Calculated properties

r2SCAN gives ordered Sn0.25Ge0.125Si0.625 (Amm2, No. 38) a Sn–neighbour distance averaged over the 4 closest atoms of 2.592 angstrom.
PBEsol gives Ta2CuAl (Pmmm, No. 47) (remark: without LO-TO splitting) a maximum zone-center phonon frequency (no LO-TO splitting) of 354 cm⁻¹.
LDA predicts that Pb substituting for Ga in GaP (P3m1) (1 in 18) (remark: doubtful) has a net μ_spin per cell of 0.482 μ_B and a maximum site-projected spin moment of 0.041 μ_B.
HSE06@PBE gives a (100) slab of MgHg2Te3 (I-4m2, No. 119) (4.6 Å film) a calculated band gap Eg of 2.2 eV.
r²SCAN+rVV10 gives a nanosheet of Hf2ZrS2Se4 (Cm, No. 8) (1 layer) (remark: doubtful: it includes the strain energy of another functional's geometry) a ΔHf of -1.6 eV/atom.
PBEsol predicts that a (111) slab of In (indium) (Im-3m, No. 229) (8.8 Å film) has a WF of 3.9 eV. When In (tetragonal, In type, I4/mmm) is measured, the work function is 4.08 eV.
HSE06@PBE predicts that a neutral oxygen vacancy (site 3 of 5) in coesite (silicon dioxide) (24-atom cell) has a calculated largest gap near EF of 6.319 eV and a calculated E_LUMO − E_HOMO of 6.319 eV. When undoped SiO2 (phase not stated) is measured, the band gap is 9.0 eV (indirect).
PBE gives substitutional oxygen on the nitrogen site in W2AlN (P63/mmc, No. 194) (1 in 8) an energy of substitution of -0.5 eV.
r2SCAN predicts that substitutional arsenic on the selenium site (site 2 of 3) in Mo3ReS5Se3 (Pm, No. 6) (1 in 6) (remark: doubtful: it includes the strain energy of another functional's geometry) has an energy of substitution of 0.1 eV.
PBE gives a (100) slab of rutile hafnium dioxide (7.3 Å film) an E_vac − E_CBM of 3.8 eV. When HfO2 (phase not stated) is measured, the electron affinity is 2.7 eV.
PBE predicts that a (001) slab of B20 cobalt monogermanide (9.3 Å film) has a maximum site-projected spin moment of 0.498 μ_B.
PBE0 predicts that substitutional phosphorus on the oxygen site (site 2 of 6) in β-bismuth tetratitanate (9.09% P) has a calculated E_LUMO − E_HOMO of 0.000 eV.
PBE+D3 gives gamma-gallium(II) selenide a me* of 0.12 m0. In the lab, GaSe (hexagonal, P63/mmc) shows an electron mass of 1.6 m_e (along c).
PBEsol predicts that a (001) slab of Co (cobalt) (Fm-3m, No. 225) (15.6 Å film) has a mean nearest-neighbour (NN) spacing of 2.424 angstrom, a film thickness (nucleus to nucleus) of 13.73 angstrom and a closest atom–atom distance of 2.400 angstrom.
PBEsol gives Cd substituting for Sr in calcite-type SrCO3 (R-3c) (1 in 8) an energy of substitution of 4.8 eV.
PBE predicts that a (111) slab of Cu (copper) (8.4 Å film) (remark: doubtful) has a mean nearest-neighbour (NN) spacing of 2.550 angstrom.